{"formula": "decomposition of adsorbed Ir(CH2CHCH2)3 to adsorbed Ir(CH2CHCH2)2 and adsorbed CH2CHCH2 on Ir(211) with 5.5 preadsorbed H atoms per nm²", "case": "cell cross-section 1.82 nm^2", "xc": "harmonic transition-state theory on r2SCAN+rVV10//rev-vdW-DF2", "remark": "the same calculation in rev-vdW-DF2 missed its lab check on clean surfaces' barriers; any barrier to entering the layer is left out; may be too fast, as any rise to the separated fragments isn't counted", "base-10 logarithm of the reaction probability per incident gas molecule at 300 °C, if not blocked by the layer": 0.0}
{"formula": "reaction AlH3(N(CH3)3)* → AlH3* + N(CH3)3* on Al-terminated Al3Ti(110) precovered with 17.9 Ti per nm²", "case": "cell cross-section 1.4 nm^2", "xc": "harmonic transition-state theory on r2SCAN+rVV10//rev-vdW-DF2", "remark": "the same calculation in rev-vdW-DF2 missed its lab check on clean surfaces' barriers; the surface itself rearranges; the program warned about an electronic state; may be too fast, as any rise to the separated fragments isn't counted; further bonds break past the saddle", "common logarithm of the reaction probability per molecule striking the surface from the gas at 300 °C": 0.0}
{"formula": "surface reaction *HCl → *Cl + *H on the Rh(211) surface already carrying 5.6 chlorine atoms per nm²", "case": "cell cross-section 1.07 nm^2", "xc": "harmonic transition-state theory on rev-vdW-DF2", "remark": "this method missed its lab check on clean surfaces' barriers; any barrier to entering the layer is left out", "base-10 logarithm of the reaction probability per incident gas molecule at 300 °C, if not blocked by the layer": 0.0}
{"formula": "dissociation of adsorbed NiCl2 into adsorbed NiCl and Cl on CH3CH(CH2)CH3-precovered Al/Ni-terminated NiAl(110) (3.2 CH3CH(CH2)CH3/nm²)", "case": "cell cross-section 0.94 nm^2", "xc": "harmonic transition-state theory on r2SCAN+rVV10//rev-vdW-DF2", "remark": "the same calculation in rev-vdW-DF2 missed its lab check on clean surfaces' barriers; any barrier to entering the layer is left out", "base-10 logarithm of the reaction probability per incident gas molecule at 300 °C, if not blocked by the layer": 0.0}